Formula; Symmetry; Theory; Remark; Result
(10-10) hexagonal Ti2CSe surface; P63/mmc; r2SCAN; on (10−10), next to C and Ti; "ΔE‡_diss from H2(g) (r²SCAN) 0.274 eV; energy barrier for H2 dissociation from the molecularly adsorbed state (r²SCAN) 0.53 eV; energy of the H2 dissociation transition state with the r2SCAN functional 0.27 eV; r2SCAN dissociative adsorption energy of H2 (adjacent fragments) 0.10 eV"
orthorhombic Sr3Ag2In9; Immm; r2SCAN; -; "shear modulus 27 GPa; Young's modulus 68 GPa"
orthorhombic YRhSi2; Cmcm; r2SCAN; -; mean energy for a set of vacant lattice sites 1.67 eV
tetragonal Mg2Nb5O9; P4/mmm; r2SCAN; -; calculated energy gap 0.00 eV